HfRhGe in Pnma; HSE06; ΔH_f -1.06 eV atom⁻¹
tetragonal Y-Hf-Ni compound YHf4Ni5 in P4/mmm; PBEsol; ΔH_f -0.43 eV atom⁻¹
NaCaIrH6 in P4/nmm; r2SCAN; ΔH_f -0.64 eV atom⁻¹
tetragonal europium copper arsenide EuCuAs in P4/nmm; r2SCAN (remark: doubtful: it includes the strain energy of another functional's geometry); ΔH_f -0.88 eV atom⁻¹
Ag2CdGeS3Se in Cm; PBEsol; ΔH_f -0.32 eV atom⁻¹
trigonal Pd-Sn-Pb compound Pd9SnPb2 in P-3m1; mBEEF (remark: doubtful: it includes the strain energy of another functional's geometry); ΔH_f -0.40 eV atom⁻¹
monoclinic lanthanum zinc germanide LaZnGe2 in P21/m; SevenNet-0 (machine-learned potential); ΔH_f -0.60 eV atom⁻¹
orthorhombic rubidium silver tin selenide Rb2Ag2SnSe4 in C222; WC (remark: doubtful: it includes the strain energy of another functional's geometry); ΔH_f -0.56 eV atom⁻¹